DFT results

V₃Ni [Pm3̄n, cubic], spin-unpolarized | r2SCAN meta-GGA | calculated bandgap energy: 0.0 eV [observed: V3Ni (A15, Pm-3n): band gap 0 eV (a metal, no gap)]
K₅AgP₂ [R3̄m, rhombohedral] | HSE06 hybrid DFT | calculated bandgap energy: 1.7 eV
KCrHfO₄ [Pm, monoclinic] | r2SCAN+U | calculated bandgap energy: 3.2 eV
Ag₄TiTe₄ [I4̄2m, tetragonal] | r2SCAN+rVV10 | calculated bandgap energy: 1.1 eV
KPaCl₆ [F4̄3m, cubic] | HSE06 hybrid DFT | calculated bandgap energy: 4.2 eV
YHfSbO6 [P-1] | r2SCAN meta-GGA | calculated bandgap energy: 4.2 eV
Sb2S3 [P21/m] | r2SCAN+rVV10 | calculated bandgap energy: 1.0 eV [observed: Sb2S3 (Pnma): band gap 1.7 eV (0 K)]
Rb₅SbO₄F₂ [Amm2, orthorhombic] | HSE06 hybrid DFT | calculated bandgap energy: 4.7 eV